{"compound": "Ni8PtB2", "space_group": "C2/m", "method": "DFT (r2SCAN)", "worst-axis ρ_0λ [×10⁻¹⁶ Ω m²]": 15.5, "spin polarization of the current [%]": 20}